## ScMg$_2$Cu$_2$ (P-1, no. 2)
HSE12s results
remark: doubtful: the cells may differ in a second way, such as a distortion that only some of them made, so their differences needn't come from the stated change
density of states within about 0.4 eV of the Fermi level: 0.473 states/eV per atom

## KCdFBrCl (Pm, no. 6)
PBEsol+D3 results
remark: doubtful: it includes the strain energy of another functional's geometry
energy of mixing from KCdFCl2 and KCdFBr2 in the P21/m structure: 1.989 meV/atom

## Mo3SnS5Se3 (P3m1), neutral Sn-on-S antisite (site 1 of 5), 36-atom cell
HSE06+D3(BJ) results
remark: doubtful: the moment doesn't fit the electron count, so bands are partly filled on this k-mesh
calculated gap between filled and empty levels: 0.000 eV
net spin moment of the cell: 1 μB
largest spin moment on one atom: 0.184 μB

## Ga$_2$AlB$_2$As$_5$(11-20) surface (R3m, no. 160), 7.5 Å film
GAM results
ionization energy: 4.97 eV

## TiVMoPt (F-43m, no. 216)
PET-MAD-S 1.6 (machine-learned potential) results
volume: 14.7 Å³/atom

## Ga$_3$Al$_4$P$_6$As (R3m, no. 160), neutral Cu$_{\mathrm{i}}$, 56-atom cell
r2SCAN meta-GGA results
largest shift of a host atom: 0.069 Å

## LiRaFeF$_6$(11-20) surface (P312, no. 149), 5.3 Å film
HISS results
net magnetic moment: 0.56 μB/atom

## perovskite ZnGeO$_3$(100) surface (Pnma, no. 62), 7.6 Å film
r2SCAN meta-GGA results
calculated smallest direct gap: 2.149 eV